Computed values

PBEsol on HSE06 geometries predicts that a gallium–nitrogen divacancy (V_Ga–V_N) in wurtzite gallium nitride (charge -1, spin 1/2, about C1 symmetry, nucleus: Ga with 4 N at 1.92 to 1.96 Å, 1.92 Å from the atom with the most spin, the higher in isotropic coupling's size of 2 such) has a quadrupole coupling eQVzz/h of ⁶⁹Ga of 11.0 MHz and a net spin on the atom (in its Voronoi cell) of -0.001 electrons.
binary-encounter-Bethe (BEB) theory on Hartree-Fock orbitals with an ωB97M-V threshold gives gaseous Si2 (name: disilicon) a peak total electron-impact ionization cross section of 9.08 Å².
r²SCAN gives Y substituting for Al at the (01-12) twin boundary in corundum Al2O3 (substituting on the most compressed Al site, charge 0, one solute atom per 0.98 nm²) (remark: not checked against measurements) a segregation energy from a substitutional site in bulk Al2O3 (negative if bound) of 0.24 eV.
PBEsol ΔSCF on r2SCAN+rVV10 geometries gives a surface Si atom (bonded to 2 Si, and to Cl and Nb of the adsorbate; 0.2 Å above the adsorbate-free surface's top heavy atom) beside reacted NbCl5 (split into Cl2Nb (on Si) and 3 × Cl (on Si)) on pristine p(2×2)-reconstructed Si(100) with buckled dimers (coverage 0.85 × 10¹⁴ cm⁻²) (remark: its lab check passed, but had no case like this; other products may be lower) a core-level Si 2p3/2 binding energy (from the vacuum level of the adsorbate-free surface, calibrated to one measured line) of 104.89 eV and a core-level Si 2p3/2 binding-energy shift (relative to the substrate's own line) of 0.55 eV.
GGA-PBEsol predicts that rutile TiO2 with 2 Al for Ti and 1 O vacancy in 8 formula units (lowest arrangement found, (101) film clamped to the lattice of IrO2, space group P1, the ideal rutile cell's axes, single domain at 0 K and fixed strain) (remark: the same calculation in r2SCAN+rVV10 missed its lab check; undoped rutile TiO2 comes out much too soft) has a lowest principal static permittivity of 28.7, a middle principal static permittivity of 30.6 and a highest principal static permittivity of 80.1.
LAK on r2SCAN geometries gives an O atom (bonded to 1 Ga and 2 Zn; 3.32 Å from the defect) at an O vacancy holding one H (charge -1; as H on metal; the missing O was bonded to 1 Ga and 2 Zn; nearest metals Ga at 1.8 Å, Zn at 2.1 Å, Zn at 2.6 Å, In at 2.9 Å and Ga at 3.1 Å) in a-InGaZnO4 (low density, 5.53 g/cc) (remark: such values missed their lab check; a learned potential made the glass; the structure isn't a minimum in HSE06; it may ionize in a larger cell; metals trap two of the electrons, and in HSE06 such forms are almost never as stable as charge +1; includes a lasting rearrangement of the glass; the sign means little, as η is near 1) a quadrupole coupling C_Q of ¹⁷O of -4.38 MHz.
HSE gives cubic Ti3AuH3 (Pm-3n) (r²SCAN geometry) a product ρλ of resistivity and mean free path (constant mean free path) of 31.0 ×10⁻¹⁶ Ω m².
GGA-PBEsol predicts that a free-standing 0.98 nm diameter [2-1-10] nanowire of Co (P63/mmc) (18 atoms per repeat, 300 K, current along the wire) (remark: not checked against measurements; a lower magnetic state may have been missed) has a ballistic conductance of 14.3 G₀, a ballistic conductance per cross-sectional area of 1.46 ×10¹⁵ S/m², a ratio to the bulk's ballistic conductance per area of 1.31, a ratio to the bulk's conductivity (at the same constant relaxation time) of 1.30 and a share of the ballistic conductance in the majority spin channel of 42 %.
r²SCAN predicts that heavily selenium-doped GaN (P63mc, 2.78% of the nitrogen replaced, 1.2×10²¹ dopant atoms/cm³) (non-SOC calculation, ordered array of neutral impurities, host at its undoped r2SCAN lattice constants) (remark: not checked against measurements) has a dopant scattering potential for electrons (rms matrix element times cell volume, between states 0.61 Å⁻¹ apart and 1.21 eV from the band edge) of 52 eV Å³.
r2SCAN on r2SCAN+rVV10 geometries predicts that a surface W atom (bonded to 10 W, and to Cl of the adsorbate; level with the adsorbate-free surface's top heavy atom; one of 6 alike) beside reacted Cl2 (split into 2 × Cl (on W)) on adsorbate-free W (110) facet (coverage 0.88 × 10¹⁴ cm⁻²) (remark: other products may be lower) has a Bader charge of W (ground state) of 0.10 e, a Bader charge of W (with the core hole, counting its charge) of -0.45 e and a range of the initial-state W 4f7/2 shifts over the like atoms (highest less lowest) of 0.09 eV.
r²SCAN predicts that zinc blende GaN with Ca on 16.7% of the cation sites and Ti on 16.7% of the cation sites (stress-free, one quasi-random Ga32Ca8Ti8N48 cell) (remark: not checked against measurements) has an energy relative to the wurtzite phase of 44.7 meV per formula unit.
HISS predicts that N_O in amorphous In-Zn oxide (In:Zn = 2:1) (site: O, original bonds: O–In 2.09 Å, O–In 2.09 Å, O–In 2.12 Å) (remark: a learned potential made the glass; not checked against measurements, and a related check on crystals missed; a single hole may be bound too weakly; one site in one model) has a transition level below conduction band (+1/0) of 0.27 eV and a transition level above valence band (+1/0) of 2.48 eV.
optB88-vdW//rev-vdW-DF2 predicts that the SiCl3_ads → SiCl2_ads + Cl_ads step on the Ru/Si-terminated surface of CsCl-type RuSi(110) (remark: not checked against measurements) has a reaction energy (each species adsorbed separately) of 0.44 eV.
transition-state theory with Eckart tunneling on CCSD(T)//ωB97X-D3(BJ) gives the gas-phase silylation SiH2I2 + Si2H6 → SiH3SiH2I + SiH3I (remark: not checked against measurements; its basis overbinds saddles with such heavy atoms, so the barrier is probably too low) a log10 of the rate constant in cm³ molecule⁻¹ s⁻¹ (100 °C, high-pressure limit) of -47.1, a log10 of the rate constant in cm³ molecule⁻¹ s⁻¹ (200 °C, high-pressure limit) of -40.1, a log10 of the rate constant in cm³ molecule⁻¹ s⁻¹ (300 °C, high-pressure limit) of -35.6 and a log10 of the rate constant in cm³ molecule⁻¹ s⁻¹ (400 °C, high-pressure limit) of -32.4.
ωB97M-V//ωB97X-D3(BJ) predicts that the gas-phase dissociation Rh(C2H4)(CO) → Rh(CO) + C2H4 (remark: not checked against measurements) has a bond dissociation energy at 0 K of 1.22 eV.
HSE predicts that a Hg substitutional on Hf (Hg_Hf) in baddeleyite-type hafnia (net magnetization 1 μB (q = -3), 0 μB (q = -4), metastable geometry for q = -3) (remark: one charge is never the lowest (negative U); it has rearranged away from the named sites; the host also self-traps holes; such energies were too low in their lab check) has a vertical emission energy if radiative (hole capture at charge -4) of 2.55 eV and a vertical photoionization energy (hole release from charge -3) of 5.47 eV.